DFT results

r²SCAN gives LaIrCd [Cmcm, no. 63] an absolute value of eQV_zz/h at the iridium nucleus of 478 MHz and a highest pure quadrupole resonance frequency of iridium of 263 MHz.

r²SCAN predicts that the bismuth iridium oxide BiIr2O6 [P-31m] has an absolute value of eQV_zz/h at the iridium nucleus of 132 MHz and a highest pure quadrupole resonance frequency of iridium of 66.0 MHz.

r²SCAN predicts that Sc$_{8}$CoAu$_{2}$ [C2/m, no. 12] has an absolute value of eQV_zz/h at the gold nucleus of 269 MHz and a highest pure quadrupole resonance frequency of gold of 140 MHz.

r²SCAN predicts that NiIr$_{2}$Pd [R$\bar{3}$m, no. 166] has an absolute value of eQV_zz/h at the iridium nucleus of 107 MHz and a highest pure quadrupole resonance frequency of iridium of 53.5 MHz.

r²SCAN predicts that SrAuIn$_{2}$ [P2$_{1}$/m, no. 11] has an absolute value of eQV_zz/h at the gold nucleus of 178 MHz and a highest pure quadrupole resonance frequency of gold of 92.8 MHz.

r²SCAN gives SrAuF6 [P-1] an absolute value of eQV_zz/h at the gold nucleus of 296 MHz and a highest pure quadrupole resonance frequency of gold of 149 MHz.

r²SCAN predicts that HfPdAu [Cmmm, no. 65] has an absolute value of eQV_zz/h at the gold nucleus of 125 MHz and a highest pure quadrupole resonance frequency of gold of 64.9 MHz.

r²SCAN predicts that NaLi2IrCl6 [R3] has an absolute value of eQV_zz/h at the iridium nucleus of 6.90 MHz and a highest pure quadrupole resonance frequency of iridium of 3.45 MHz.

r²SCAN predicts that Sc4IrBi2 [I4/mcm] has an absolute value of eQV_zz/h at the iridium nucleus of 413 MHz, a highest pure quadrupole resonance frequency of iridium of 207 MHz and a quadrupole asymmetry parameter for bismuth of 0.06.

r²SCAN predicts that BaY3Ir [P21/m] has an absolute value of eQV_zz/h at the iridium nucleus of 472 MHz and a highest pure quadrupole resonance frequency of iridium of 243 MHz.

r²SCAN gives BaIrAl9 [P63/mmc] an absolute value of eQV_zz/h at the iridium nucleus of 91.0 MHz and a highest pure quadrupole resonance frequency of iridium of 45.5 MHz.

r²SCAN predicts that CoIr3 [P63/mmc] has an absolute value of eQV_zz/h at the iridium nucleus of 31.8 MHz and a highest pure quadrupole resonance frequency of iridium of 16.4 MHz.

r²SCAN predicts that Hf$_{3}$Ir$_{2}$PdAl$_{3}$ [P$\bar{6}$2m, no. 189] has an absolute value of eQV_zz/h at the iridium nucleus of 897 MHz and a highest pure quadrupole resonance frequency of iridium of 449 MHz.

r²SCAN gives Sr$_{2}$IrZn$_{3}$Ga$_{4}$ [P$\bar{4}$m2, no. 115] an absolute value of eQV_zz/h at the iridium nucleus of 143 MHz and a highest pure quadrupole resonance frequency of iridium of 71.3 MHz.

r²SCAN predicts that CaMg$_{3}$Ir [P2$_{1}$/m, no. 11] has an absolute value of eQV_zz/h at the iridium nucleus of 293 MHz and a highest pure quadrupole resonance frequency of iridium of 150 MHz.

r²SCAN gives NbAuGa$_{2}$ [P4/mmm, no. 123] an absolute value of eQV_zz/h at the gold nucleus of 338 MHz and a highest pure quadrupole resonance frequency of gold of 169 MHz.

r²SCAN gives CaIrF6 [C2/m] an absolute value of eQV_zz/h at the iridium nucleus of 919 MHz and a highest pure quadrupole resonance frequency of iridium of 459 MHz.

r²SCAN gives CaAuAl$_{6}$ [P4/mmm, no. 123] an absolute value of eQV_zz/h at the gold nucleus of 3.44 MHz and a highest pure quadrupole resonance frequency of gold of 1.72 MHz.

r²SCAN gives KHg$_{2}$F$_{7}$ [Cmmm, no. 65] an absolute value of eQV_zz/h at the mercury nucleus of 105 MHz and a highest pure quadrupole resonance frequency of mercury of 54.0 MHz.

r²SCAN predicts that Ba$_{8}$IrAu$_{2}$Zn [P2/m, no. 10] has an absolute value of eQV_zz/h at the gold nucleus of 50.6 MHz, a highest pure quadrupole resonance frequency of gold of 25.5 MHz and a quadrupole asymmetry parameter for zinc of 0.81.

r²SCAN gives Ca$_{2}$Au$_{4}$Zn$_{5}$ [Fmmm, no. 69] an absolute value of eQV_zz/h at the gold nucleus of 193 MHz and a highest pure quadrupole resonance frequency of gold of 96.9 MHz.

r²SCAN+rVV10 predicts that C$_{3}$H$_{8}$Cl$_{5}$N$_{2}$NaO$_{2}$Os [P$\bar{1}$, no. 2] has an absolute value of eQV_zz/h at the osmium nucleus of 881 MHz and a highest pure quadrupole resonance frequency of osmium of 449 MHz.

r²SCAN gives Ca2Ir2Sn [Immm] an absolute value of eQV_zz/h at the iridium nucleus of 408 MHz and a highest pure quadrupole resonance frequency of iridium of 204 MHz.

r²SCAN predicts that SrAu2ZnIn [I-4m2] has an absolute value of eQV_zz/h at the gold nucleus of 204 MHz and a highest pure quadrupole resonance frequency of gold of 110 MHz.